First-principles data

## amorphous Ga-Zn mixed oxide with a molar Ga-to-Zn ratio of 2:1, Ga atom (bonded to 4 O at 1.80 to 1.89 Å), defect-free, quenched sample 5
HSE06 on r2SCAN geometries results
remark: such values missed their lab check; a learned potential made the glass; the sign means little, as η is near 1
⁷¹Ga NMR quadrupolar coupling parameter C_Q: -16.6 MHz

## amorphous In-Ga oxide (In:Ga = 1:1), Ga atom (neighbours O at 1.82, 1.91, 1.94 and 2.03 Å; H at 1.62 Å; nearest metal Ga at 2.99 Å; 1.62 Å from the defect) at interstitial H (charge -1; as H on metal; nearest metals Ga at 1.6 Å, In at 2.0 Å, Ga at 2.7 Å, In at 2.7 Å and Ga at 3.3 Å)
LAK on r2SCAN geometries results
remark: such values missed their lab check; a learned potential made the glass; usually not the lowest form at this charge
⁷¹Ga NMR quadrupolar coupling parameter C_Q: -10.4 MHz
asymmetry η_Q of the quadrupole coupling tensor: 0.32

## amorphous Ga-Zn oxide (Ga:Zn = 5:1), Ga atom (bonded to 4 O; 3.73 Å from the defect) at an O vacancy (charge +2; the missing O was bonded to 2 Ga and 1 Zn; nearest metals Ga at 2.0 Å, Ga at 2.1 Å, Zn at 2.5 Å, Ga at 3.6 Å and Zn at 3.7 Å)
HSE06 on r2SCAN geometries results
remark: such values missed their lab check; a learned potential made the glass
⁷¹Ga NMR quadrupolar coupling parameter C_Q: -20.4 MHz

## amorphous In-Ga mixed oxide with a molar In-to-Ga ratio of 2:1, Ga atom (bonded to 4 O at 1.82 to 1.94 Å) (the higher in coupling of 2 such), defect-free, quenched sample 5
r2SCAN meta-GGA results
remark: such values missed their lab check; a learned potential made the glass
⁷¹Ga NMR quadrupolar coupling parameter C_Q: 26.8 MHz
asymmetry η_Q of the quadrupole coupling tensor: 0.72

## amorphous Ga-Zn mixed oxide with a molar Ga-to-Zn ratio of 1:1, Ga atom (bonded to 4 O at 1.82 to 1.87 Å), defect-free, quenched sample 3
HSE06 on r2SCAN geometries results
remark: such values missed their lab check; a learned potential made the glass; the sign means little, as η is near 1
⁷¹Ga NMR quadrupolar coupling parameter C_Q: 12.6 MHz

## amorphous In-Ga mixed oxide with a molar In-to-Ga ratio of 1:5, Ga atom (bonded to 4 O; to 5 O without the defect; 2.22 Å from the defect) at an O vacancy (charge +2; the missing O was bonded to 2 In and 2 Ga; nearest metals Ga at 1.7 Å, Ga at 2.2 Å, In at 2.5 Å, In at 2.9 Å and Ga at 3.1 Å)
LAK on r2SCAN geometries results
remark: such values missed their lab check; a learned potential made the glass; includes a lasting rearrangement of the glass
⁷¹Ga NMR quadrupolar coupling parameter C_Q: 16.5 MHz

## amorphous Ga2O3, Ga atom (bonded to 4 O; 3.83 Å from the defect) at an O vacancy holding one H (charge +1; as H on metal; the missing O was bonded to 3 Ga; nearest metals Ga at 1.7 Å, Ga at 1.9 Å, Ga at 2.3 Å, Ga at 3.0 Å and Ga at 3.7 Å)
LAK on r2SCAN geometries results
remark: such values missed their lab check; a learned potential made the glass
⁷¹Ga NMR quadrupolar coupling parameter C_Q: -15.1 MHz

## amorphous Ga-Zn mixed oxide with a molar Ga-to-Zn ratio of 1:2, Ga atom (bonded to 4 O; 3.61 Å from the defect) at an O vacancy with one H 3.8 Å away (charge -1; as H on metal; the missing O was bonded to 2 Ga and 1 Zn; the metals nearest to the vacant site are Zn at 1.7 Å, Ga at 1.8 Å, Zn at 2.1 Å, Zn at 2.4 Å and Zn at 2.8 Å)
HSE06 on r2SCAN geometries results
remark: such values missed their lab check; a learned potential made the glass; metals trap two of the electrons, and in HSE06 such forms are almost never as stable as charge +1
⁷¹Ga NMR quadrupolar coupling parameter C_Q: -12.0 MHz

## amorphous In-Ga-Zn-O (In:Ga:Zn = 2:3:1), Ga atom (bonded to 5 O; 3.54 Å from the defect) at interstitial H (charge +1; as a hydroxyl; nearest metals Ga at 2.4 Å, Ga at 2.5 Å, Ga at 2.6 Å, In at 2.8 Å and Zn at 2.8 Å)
r2SCAN meta-GGA results
remark: such values missed their lab check; a learned potential made the glass; the sign means little, as η is near 1
⁷¹Ga NMR quadrupolar coupling parameter C_Q: 16.3 MHz
asymmetry η_Q of the quadrupole coupling tensor: 0.95

## amorphous In-Ga-Zn-O (In:Ga:Zn = 3:1:1), Ga atom (bonded to 5 O at 1.85 to 2.31 Å), defect-free, quenched sample 6
HSE06 on r2SCAN geometries results
remark: such values missed their lab check; a learned potential made the glass
⁷¹Ga NMR quadrupolar coupling parameter C_Q: -22.0 MHz

## amorphous In-Ga mixed oxide with a molar In-to-Ga ratio of 1:2, Ga atom (bonded to 4 O; to 5 O without the defect; 2.92 Å from the defect) at an O vacancy (charge 0; the missing O was bonded to 3 Ga; nearest metals Ga at 1.5 Å, In at 2.2 Å, Ga at 2.8 Å, Ga at 2.9 Å and Ga at 3.4 Å)
LAK on r2SCAN geometries results
remark: such values missed their lab check; a learned potential made the glass
⁷¹Ga NMR quadrupolar coupling parameter C_Q: -26.2 MHz

## amorphous In-Ga-Zn-O (In:Ga:Zn = 1:2:1), Ga atom (bonded to 5 O; to 4 O without the defect; 2.51 Å from the defect) at interstitial H (charge +1; as a hydroxyl; nearest metals Ga at 2.5 Å, Ga at 2.5 Å, Zn at 2.9 Å, In at 3.0 Å and In at 3.9 Å)
r2SCAN meta-GGA results
remark: such values missed their lab check; a learned potential made the glass; the sign means little, as η is near 1
⁷¹Ga NMR quadrupolar coupling parameter C_Q: 20.4 MHz
asymmetry η_Q of the quadrupole coupling tensor: 0.99